Computed values

According to r²SCAN-D4/SMD//B3LYP-D4, the aqueous reaction in which HF breaks the Ge-Ge bond of the Ge model cluster Ge(GeH₃)(OH)₂-GeH₃ (6 further explicit waters, etchant at 1 mol/L, associative path) (remark: this method missed its lab check; the change with temperature is unreliable; ωB97M-V's barriers for Ge and SiGe are far above those from measured etch rates) has a log10 of the pseudo-first-order Eyring rate constant per bond in s⁻¹ at 80 °C and 1 mol/L etchant of -6.4.
At the DLPNO-CCSD(T)/CBS//B3LYP-D4 plus ωB97M-V/SMD solvation level, F⁻-assisted aqueous H₂O₂ oxidation of Si-H in the Si(SiH₃)₂F-H model cluster of silicon (3 further explicit waters, etchant at 1 mol/L, its parts already together, multistep oxidation) (remark: this method missed its lab check; the change with temperature is unreliable) shows a log10 of the reaction rate per bond in 1/s from the Eyring equation at 80 °C with the preassociated etchant complex at 1 M of 0.5.
At the DLPNO-CCSD(T)/CBS//B3LYP-D4 plus ωB97M-V/SMD solvation level, aqueous Si-C hydrolysis of low-k OSG (cluster model Si(OH)₃-CH₃) (1 further explicit water, in pure water, direct path with no adduct) (remark: this method missed its lab check; the change with temperature is unreliable) shows a log10 k (Eyring, per bond, k in s⁻¹, 80 °C, pure water) of -20.2 and a log10 k (Eyring, per bond, k in s⁻¹, 160 °C, pure water) of -15.4.
According to r²SCAN-D4/SMD//B3LYP-D4, H₂O₂/HF oxidation of the Ge-H bond in the germanium cluster model Ge(GeH₃)₃-H, in water (3 further explicit waters, etchant at 1 mol/L, its parts already together, one-step oxidation) (remark: this method missed its lab check; the change with temperature is unreliable; B3LYP-D4 and ωB97M-V disagree, so the saddle may be misplaced; ωB97M-V's barriers for Ge and SiGe are far above those from measured etch rates) has a log10 of the reaction rate per bond in 1/s from the Eyring equation at 80 °C with the preassociated etchant complex at 1 M of 0.5.